First-principles data

RPBE ΔSCF on r²SCAN+rVV10 geometries predicts that a surface Rh atom (bonded to 9 Rh, and to C of the adsorbate; 0.2 Å above the adsorbate-free surface's top heavy atom) beside reacted Cr(CO)6 (split into C4CrO4 (on Rh) and 2 × CO (on Rh)) on clean Rh(111) (coverage 1.01 per nm²) (remark: its lab check passed, but had no case like this; other products may be lower) has an EB(Rh 3d5/2) (EF = 0, calibrated to one experimental line) of 307.63 eV and a Rh 3d5/2 chemical shift referenced to the substrate's own Rh 3d5/2 line of 0.41 eV.